Simulation summary

r²SCAN predicts that La6FeSn2 (space group P-62m) has an electrons per atom (filled shells, Sn 5s) of 1.3, a band centre from the Fermi level (filled shells, Sn 5s) of -7.11 eV, an electrons per atom (filled shells, Sn 5p) of 3.0 and a band centre from the Fermi level (filled shells, Sn 5p) of -1.77 eV.
r2SCAN+rVV10 predicts that LiTl2GeCl5 (space group Cmc21) has an electrons per atom (filled shells, Cl 3p) of 5.5 and a band centre from the valence band top (filled shells, Cl 3p) of -2.29 eV.
r2SCAN+U predicts that KCuHfF7 (space group Cmcm) has an electrons per atom (filled shells, K 3p) of 6.0, a band centre from the valence band top (filled shells, K 3p) of -10.11 eV, an electrons per atom (filled shells, Cu 3d) of 9.1, a band centre from the valence band top (filled shells, Cu 3d) of -2.44 eV, an electrons per atom (filled shells, Hf 5d) of 1.4 and a band centre from the valence band top (filled shells, Hf 5d) of -3.88 eV.
r²SCAN predicts that SnCuSc (space group P63mc, hexagonal) has an electrons per atom (filled shells, Sn 5p) of 3.5 and a band centre from the Fermi level (filled shells, Sn 5p) of -2.97 eV.
r²SCAN predicts that CaPd4In2Ga (space group R-3m) has an electrons per atom (filled shells, Pd 4d) of 9.4, a band centre from the Fermi level (filled shells, Pd 4d) of -3.25 eV, an electrons per atom (filled shells, In 5s) of 1.2, a band centre from the Fermi level (filled shells, In 5s) of -6.13 eV, an electrons per atom (filled shells, In 5p) of 2.2 and a band centre from the Fermi level (filled shells, In 5p) of -2.99 eV.
r²SCAN predicts that CuPt4La2Sb3 (space group P-4m2, tetragonal) has an electrons per atom (filled shells, La 5d) of 2.2, a band centre from the Fermi level (filled shells, La 5d) of -2.66 eV, an electrons per atom (filled shells, La 4f) of 0.2, a band centre from the Fermi level (filled shells, La 4f) of -2.01 eV, an electrons per atom (filled shells, Pt 5d) of 9.1 and a band centre from the Fermi level (filled shells, Pt 5d) of -3.62 eV.
r²SCAN gives Mn2UGe2 (space group I4/mmm, tetragonal) an electrons per atom (filled shells, U 6d) of 2.7, a band centre from the Fermi level (filled shells, U 6d) of -3.01 eV, an electrons per atom (filled shells, U 5f) of 3.0, a band centre from the Fermi level (filled shells, U 5f) of -0.55 eV, an electrons per atom (filled shells, Mn 3d) of 5.6 and a band centre from the Fermi level (filled shells, Mn 3d) of -3.02 eV.
r²SCAN predicts that CoTi4Sb2 (space group I4/mcm, tetragonal) has an electrons per atom (filled shells, Sb 5p) of 3.8 and a band centre from the Fermi level (filled shells, Sb 5p) of -3.21 eV.
r²SCAN predicts that Cu2La2AsO2Se (space group P4mm, tetragonal) has an electrons per atom (filled shells, La 5d) of 1.3, a band centre from the Fermi level (filled shells, La 5d) of -3.89 eV, an electrons per atom (filled shells, La 4f) of 0.2, a band centre from the Fermi level (filled shells, La 4f) of -2.92 eV, an electrons per atom (filled shells, Cu 3d) of 9.7 and a band centre from the Fermi level (filled shells, Cu 3d) of -2.59 eV.
r²SCAN gives Pt2PdLaSi2 (space group P-3m1, trigonal) an electrons per atom (filled shells, La 5d) of 2.0, a band centre from the Fermi level (filled shells, La 5d) of -2.88 eV, an electrons per atom (filled shells, La 4f) of 0.2, a band centre from the Fermi level (filled shells, La 4f) of -2.28 eV, an electrons per atom (filled shells, Pd 4d) of 9.3 and a band centre from the Fermi level (filled shells, Pd 4d) of -3.79 eV.
r²SCAN predicts that La2CuZn3 (space group Pmm2) has an electrons per atom (filled shells, La 5d) of 2.7, a band centre from the Fermi level (filled shells, La 5d) of -1.96 eV, an electrons per atom (filled shells, La 4f) of 0.2, a band centre from the Fermi level (filled shells, La 4f) of -1.25 eV, an electrons per atom (filled shells, Cu 3d) of 9.7 and a band centre from the Fermi level (filled shells, Cu 3d) of -3.11 eV.
r²SCAN predicts that AlAuEr (space group Pnma, orthorhombic) has an electrons per atom (filled shells, Er 5d) of 2.1, a band centre from the Fermi level (filled shells, Er 5d) of -2.62 eV, an electrons per atom (filled shells, Au 5d) of 9.5, a band centre from the Fermi level (filled shells, Au 5d) of -5.55 eV, an electrons per atom (filled shells, Al 3p) of 2.5 and a band centre from the Fermi level (filled shells, Al 3p) of -2.83 eV.
r²SCAN gives In5PtPdCa (space group Imm2, orthorhombic) an electrons per atom (filled shells, In 5p) of 2.1 and a band centre from the Fermi level (filled shells, In 5p) of -3.40 eV.
r²SCAN predicts that Cu4Sc3Ge2 (space group P-62m, hexagonal) has an electrons per atom (filled shells, Ge 4p) of 3.5 and a band centre from the Fermi level (filled shells, Ge 4p) of -2.66 eV.
r2SCAN+rVV10 predicts that Sc3Te3Se (space group I4132) has an electrons per atom (filled shells, Sc 3d) of 1.8, a band centre from the Fermi level (filled shells, Sc 3d) of -3.15 eV, an electrons per atom (filled shells, Te 5s) of 1.8, a band centre from the Fermi level (filled shells, Te 5s) of -11.68 eV, an electrons per atom (filled shells, Te 5p) of 4.6 and a band centre from the Fermi level (filled shells, Te 5p) of -3.23 eV.
r²SCAN gives Pt3HfSc2 (space group Immm, orthorhombic) an electrons per atom (filled shells, Sc 3d) of 1.7, a band centre from the Fermi level (filled shells, Sc 3d) of -2.35 eV, an electrons per atom (filled shells, Hf 5d) of 3.0, a band centre from the Fermi level (filled shells, Hf 5d) of -3.53 eV, an electrons per atom (filled shells, Pt 5d) of 8.9 and a band centre from the Fermi level (filled shells, Pt 5d) of -3.82 eV.
r²SCAN gives KH (space group Fm-3m) an electrons per atom (filled shells, K 3p) of 6.0, a band centre from the valence band top (filled shells, K 3p) of -12.86 eV, an electrons per atom (filled shells, H 1s) of 1.6 and a band centre from the valence band top (filled shells, H 1s) of -0.31 eV.
r2SCAN+rVV10 predicts that AuLa2N (space group Pnma, orthorhombic) has an electrons per atom (filled shells, N 2p) of 3.8 and a band centre from the Fermi level (filled shells, N 2p) of -2.86 eV.
r²SCAN predicts that AgNi3La4 (space group Pmm2, orthorhombic) has an electrons per atom (filled shells, La 5d) of 2.3, a band centre from the Fermi level (filled shells, La 5d) of -1.86 eV, an electrons per atom (filled shells, La 4f) of 0.2, a band centre from the Fermi level (filled shells, La 4f) of -1.53 eV, an electrons per atom (filled shells, Ni 3d) of 8.9 and a band centre from the Fermi level (filled shells, Ni 3d) of -1.77 eV.
r²SCAN gives Pt3PdY4 (space group Pmm2, orthorhombic) an electrons per atom (filled shells, Y 4d) of 1.9, a band centre from the Fermi level (filled shells, Y 4d) of -2.61 eV, an electrons per atom (filled shells, Pd 4d) of 9.3, a band centre from the Fermi level (filled shells, Pd 4d) of -3.35 eV, an electrons per atom (filled shells, Pt 5d) of 9.0 and a band centre from the Fermi level (filled shells, Pt 5d) of -3.43 eV.
r²SCAN gives Co2AgTe4 (space group Fd-3m, cubic) an electrons per atom (filled shells, Ag 4d) of 9.8, a band centre from the Fermi level (filled shells, Ag 4d) of -4.84 eV, an electrons per atom (filled shells, Co 3d) of 8.0, a band centre from the Fermi level (filled shells, Co 3d) of -1.62 eV, an electrons per atom (filled shells, Te 5s) of 1.8 and a band centre from the Fermi level (filled shells, Te 5s) of -11.67 eV.
r2SCAN+rVV10 predicts that C12H11F3N6 (space group P-1) has an electrons per atom (filled shells, F 2p) of 5.1 and a band centre from the valence band top (filled shells, F 2p) of -5.67 eV.
r²SCAN predicts that Al2Zn3 (space group R-3m, rhombohedral) has an electrons per atom (filled shells, Zn 3d) of 10, a band centre from the Fermi level (filled shells, Zn 3d) of -7.91 eV, an electrons per atom (filled shells, Al 3p) of 2.4 and a band centre from the Fermi level (filled shells, Al 3p) of -4.59 eV.
r²SCAN gives CoPt2Zn (space group P4/mmm) an electrons per atom (filled shells, Co 3d) of 7.6, a band centre from the Fermi level (filled shells, Co 3d) of -2.74 eV, an electrons per atom (filled shells, Pt 5d) of 9.2, a band centre from the Fermi level (filled shells, Pt 5d) of -3.55 eV, an electrons per atom (filled shells, Zn 3d) of 10 and a band centre from the Fermi level (filled shells, Zn 3d) of -7.44 eV.
r²SCAN predicts that LiLaP4O12 (space group C2/c) has an electrons per atom (filled shells, La 5d) of 1.0, a band centre from the valence band top (filled shells, La 5d) of -3.03 eV, an electrons per atom (filled shells, La 4f) of 0.2, a band centre from the valence band top (filled shells, La 4f) of -1.78 eV, an electrons per atom (filled shells, P 3p) of 1.1 and a band centre from the valence band top (filled shells, P 3p) of -5.26 eV.
r²SCAN gives PbTcF6 (space group C2/m) an electrons per atom (filled shells, F 2p) of 5.6 and a band centre from the valence band top (filled shells, F 2p) of -4.06 eV.
r2SCAN+rVV10 gives C14H15BrO4S (space group P-1, triclinic) an electrons per atom (filled shells, S 3p) of 2.8, a band centre from the valence band top (filled shells, S 3p) of -4.96 eV, an electrons per atom (filled shells, Br 4p) of 5.0 and a band centre from the valence band top (filled shells, Br 4p) of -2.40 eV.
r2SCAN+U predicts that RuNpCu2O8 (space group Cmmm, orthorhombic) has an electrons per atom (filled shells, Cu 3d) of 9.1, a band centre from the valence band top (filled shells, Cu 3d) of -3.84 eV, an electrons per atom (filled shells, Np 6d) of 1.5, a band centre from the valence band top (filled shells, Np 6d) of -4.35 eV, an electrons per atom (filled shells, Np 5f) of 3.7 and a band centre from the valence band top (filled shells, Np 5f) of -1.78 eV.
r²SCAN gives Zn5IrLa2 (space group Cmcm, orthorhombic) an electrons per atom (filled shells, Zn 3d) of 10 and a band centre from the Fermi level (filled shells, Zn 3d) of -7.36 eV.
r²SCAN gives Cm(BF4)3 (space group P63/m, hexagonal) an electrons per atom (filled shells, Cm 6d) of 0.9, a band centre from the valence band top (filled shells, Cm 6d) of -4.58 eV, an electrons per atom (filled shells, Cm 5f) of 7.1, a band centre from the valence band top (filled shells, Cm 5f) of -0.12 eV, an electrons per atom (filled shells, B 2p) of 0.8 and a band centre from the valence band top (filled shells, B 2p) of -5.43 eV.
r2SCAN+U predicts that NpPtCoO6 (space group P-31c, trigonal) has an electrons per atom (filled shells, Co 3d) of 7.1, a band centre from the valence band top (filled shells, Co 3d) of -2.92 eV, an electrons per atom (filled shells, Pt 5d) of 7.6, a band centre from the valence band top (filled shells, Pt 5d) of -4.34 eV, an electrons per atom (filled shells, Np 6d) of 1.6 and a band centre from the valence band top (filled shells, Np 6d) of -4.72 eV.
r²SCAN gives Ba2CuGa2 (space group C2/m) an electrons per atom (filled shells, Ga 4p) of 2.8 and a band centre from the Fermi level (filled shells, Ga 4p) of -1.69 eV.